## lanthanum fluorosulfide (P6₃/mmc)
LDA (VWN) results
remark: doubtful: it includes the strain energy of another functional's geometry
relative energy E_rel (reference: P4/nmm structure): 30.63 meV atom⁻¹

## iridium monoboride (Cmcm)
WC results
remark: doubtful: it includes the strain energy of another functional's geometry
relative energy E_rel (reference: P4/nmm structure): -11.65 meV atom⁻¹

## TiVGe (I4/mmm)
HSE results
remark: doubtful: it includes the strain energy of another functional's geometry
relative energy E_rel (reference: P4/nmm structure): 5.60 meV atom⁻¹